Calculated properties

TiCl4 (P21/c) by r²SCAN+rVV10 -> avg. on-site spring constant k of Ti 381 N/m, avg. on-site spring constant k of Cl 101 N/m
BiCa2Na3O6 (Fddd, no. 70) by DFT-r2SCAN -> largest ωLO among the polar modes 561 cm^-1
Pd2CaAs2 (I4/mmm, no. 139) by DFT-r2SCAN -> resistivity temperature coefficient α at 300 K 0.35 % per K, ρ(77 K) 5.5 micro-ohm cm, electrical resistivity ρ at 300 K of a 8 nm wire oriented along the most favourable of the three axes 27 micro-ohm cm, current-weighted electron mean free path at 300 K 5.7 nm, Drude scattering time τ at 300 K 7.5 fs, electronic thermal conductivity from the Wiedemann–Franz law at 300 K 27 W/mK
Mg3N2 (R-3c) by DFT-r2SCAN -> cV(298 K) 0.922 kJ/(kg K)
Cd2SO6H2 (C2/c, no. 15), conduction electrons by r²SCAN with spin–orbit coupling -> S (300 K, doping 1e+18 cm⁻³) -384 uV/K, S (300 K, doping 1e+19 cm⁻³) -195 uV/K, S (300 K, doping 1e+20 cm⁻³) -59 uV/K
ScZn2BiO6 (R3, no. 146), temperature: 600 K by DFT-r2SCAN -> wavenumber below which vibrational modes carry 50% of the heat current 48 cm^-1, wavenumber below which vibrational modes carry 90% of the heat current 201 cm^-1
La2CaSe4 (P2/m, no. 10) by r²SCAN+rVV10 -> vibrational contribution to the free energy at 50 K 22 meV per atom, vibrational contribution to the free energy at 100 K 17 meV per atom, vibrational contribution to the free energy at 200 K -8 meV per atom, vibrational contribution to the free energy at 298 K -44 meV per atom, vibrational contribution to the free energy at 600 K -198 meV per atom, vibrational contribution to the free energy at 1000 K -463 meV per atom
AlSc3O6 (Cmc21, no. 36) by DFT-r2SCAN (remark: signs depend on the cell's orientation) -> r33^el 0.49 pm/V, r23^el -0.10 pm/V, r51^el -0.26 pm/V, r13^el -0.26 pm/V, r42^el -0.10 pm/V
ZrAlSbO6 (P42nm, no. 102), holes by HSE06 with spin–orbit coupling -> (PF/τ)_max (300 K) 5.3 ×10¹⁰ W/(m K² s), (PF/τ)_max (600 K) 14 ×10¹⁰ W/(m K² s), (PF/τ)_max (900 K) 23 ×10¹⁰ W/(m K² s)
Na2K4TeO6 (P21/c, no. 14), holes by r²SCAN with spin–orbit coupling (remark: The holes are so heavy that they may hop rather than move in bands, which the calculation assumes) -> S (300 K, doping 1e+18 cm⁻³) 773 uV/K, S (300 K, doping 1e+19 cm⁻³) 575 uV/K, S (300 K, doping 1e+20 cm⁻³) 377 uV/K, S (300 K, doping 1e+21 cm⁻³) 182 uV/K
CaZrO3 (R3c) by DFT-r2SCAN -> max. thickness-shear k² 9.5 %, maximum e31,f 1.05 C m⁻², largest energy harvesting figure of merit e31,f²/ε 5.2 GPa
HfLaSbO6 (P-31c, no. 163), temperature: 600 K by DFT-r2SCAN -> lattice contribution to the thermal conductivity parallel to a 3.2 W/mK, LTC along the b-axis 3.2 W/mK, lattice thermal conductivity along the c axis 2.4 W/mK
SnZnCuO4 (Imma, no. 74), temperature: 300 K by DFT-r2SCAN -> third-order force as a percentage of the second-order force for classical thermal displacements 17, four-phonon share of heat-carrying phonon scattering in per cent 5, percentage contribution of tunneling to thermal conductivity 2
BeZnSe2 (I-42d, no. 122), temperature: 300 K by DFT-r2SCAN -> lattice thermal conductivity along the a axis within a single 100 nm grain 7.5 W/mK, lattice thermal conductivity along the b axis within a single 100 nm grain 7.5 W/mK, phonon thermal conductivity in the c direction inside one 100 nm grain 6.8 W/mK
pharmacolite (CaHAsO4·2H2O) by r²SCAN+rVV10 and r²SCAN -> electron Fröhlich coupling constant 2.59, electron polaron binding energy 169 meV, m*_pol (electron) 0.88 m₀, Fröhlich α (holes) 13.0, average longitudinal optical (LO) phonon energy 63 meV
BaZnO2 (barium zincate) (P3121, no. 152) by DFT-r2SCAN (remark: signs depend on the cell's orientation) -> piezoelectric matrix element d11 (strain-charge form) 11.4 pC/N, piezoelectric matrix element d14 (strain-charge form) 3.3 pC/N